{"formula": "[MoO(OH)₂(H₂O)₃]+ in water", "case": "spin-1/2, in a distorted octahedral environment", "xc": "B3LYP-D4/C-PCM with no outer waters", "bond length from Mo to oxo [Å]": 1.681, "bond length from Mo to hydroxide [Å]": 1.912, "shortest bond length from Mo to water [Å]": 2.181, "longest bond length from Mo to water [Å]": 2.312}